DFT results

Crystal	Case	Theory	Remark	Result
α-cristobalite SiO₂(101) at a hydroxyl coverage of 4.9 nm⁻² (one OH per silanol Si)	reaction B-O-H* + ZrCl4 → B-O-ZrCl3* + HCl (next cycle's ligand exchange; following O-H* + BCl3 → O-BCl2* + HCl and then O-BCl2* + H2O → O-BCl(OH)* + HCl and then O-BCl(OH)* + H2O → O-B(OH)2* + HCl; the grafted B is bonded to one O of the surface), 1.63 nm² cell	r2SCAN+rVV10	not checked against measurements	adsorption energy prior to reaction (negative values indicate binding) -1.14 eV; ΔE from infinitely separated reactants to infinitely separated products -0.05 eV; E_rxn at the preferred site among those considered (non-interacting reactants to non-interacting products) -0.34 eV; energy of the adsorbed products relative to the separated reactants, prior to desorption -0.66 eV; energy change on desorption of the product molecule (adsorbed → gas) 0.61 eV
adsorbate-free Si(100)-p(2×2), buckled dimers	etch step COF2(g) → COF (on 2 Si) + F (on 1 Si) (COF2 breaking its C-F bond), 1.18 nm² cell	RPBE//r2SCAN+rVV10	not checked against measurements; the adsorbed state is a chemically bound adduct; the path starts from an adduct	pre-reaction adsorption energy, negative for a bound state -0.77 eV
GaAs(110) surface terminated by one OH per top-layer Ga and one H per top-layer As	reaction O-H* + AlMe3 → O-AlMe2* + CH4 (first ligand exchange), 1.35 nm² cell	RPBE//r2SCAN+rVV10	not checked against measurements	adsorption energy prior to reaction, negative for binding -0.46 eV; reaction energy after desorption of the gaseous product, relative to the separated reactants -1.86 eV; ΔE_rxn from the separated reactants to the adsorbed products, prior to desorption -1.79 eV; energy needed to release the adsorbed product into the gas phase -0.07 eV
(0001) surface of α-Al₂O₃, hydroxylated with 15.3 bridging OH per nm²	reaction O-H* + SnMe(NMe2)3 → O-SnMe(NMe2)2* + HNMe2 (first ligand exchange), 1.37 nm² cell	RPBE//r2SCAN+rVV10	not checked against measurements	adsorption energy prior to reaction (negative values indicate binding) 0.45 eV; E_rxn at the preferred site among those considered (non-interacting reactants to non-interacting products) -0.08 eV; energy of the adsorbed products relative to the separated reactants, prior to desorption 1.54 eV
Ge(111) whose top-layer Ge atoms each carry one H	etch step (*Ge)3Ge(NH2) + HCl(g) → (*Ge)2GeCl(NH2) + *GeH (HCl breaking the Ge-Ge back bond), 1.25 nm² cell	HSE06-D3(BJ)//r2SCAN+rVV10	not checked against measurements; a proton is already shared or passed in the adsorbed state	pre-reaction adsorption energy, negative for a bound state -0.73 eV
pristine anatase TiO₂(101)	etch step CF3I(g) → CF3 (on 1 O and 1 Ti) + I (on 1 Ti) (CF3I breaking its C-I bond), 1.16 nm² cell	rev-vdW-DF2//r2SCAN+rVV10	not checked against measurements	pre-reaction adsorption energy (negative = favorable) -0.46 eV; energy of reaction (infinitely separated reactants to product) -1.09 eV
InF₃ (01-12)	ligand transfer F* + SiCl(CH3)3 → Cl* + SiF(CH3)3, which hands Cl to a top In atom (originally bonded to 6 F), 1.17 nm² cell	rev-vdW-DF2//r2SCAN+rVV10	not checked against measurements	pre-reaction adsorption energy, negative for a bound state -0.37 eV; ΔE_r from isolated reactants to desorbed products -0.71 eV; ΔE_rxn (separated reactants → adsorbed products, before desorption) -1.16 eV; energy of the desorbed gaseous product relative to its adsorbed state 0.45 eV
clean (001)-oriented slab of monoclinic WO₃	etch step *W + *OH + HBr(g) → *W-Br + H2O(g) (HBr turning OH into H2O; once the site has reacted with 1 HBr), 1.08 nm² cell	rev-vdW-DF2//r2SCAN+rVV10	not checked against measurements	pre-reaction adsorption energy, negative for a bound state -0.50 eV; ΔE_r from isolated reactants to desorbed products 0.38 eV; ΔE_rxn (separated reactants → adsorbed products, before desorption) -0.64 eV